DFT results

## amorphous SiO2 with an OH coverage of 4.1 nm⁻², etch step (*O)3Si(OH) + HCl(g) + H2O(g) → (*O)3SiCl + H2O(g) + H2O(g) (HCl replacing OH, with H2O as the proton's relay), site with one Si atom initially bonded to four O atoms (1.59, 1.61, 1.64, 1.65 Å), 1.45 nm² surface cell
rev-vdW-DF2//r2SCAN+rVV10 results
remark: not checked against measurements; a proton is already shared or passed in the adsorbed state; one patch of a glass that a learned potential made; one site of one small amorphous model; the surface is metastable, as it has a lower form
E_coads of both molecules before reaction (negative if bound): -1.13 eV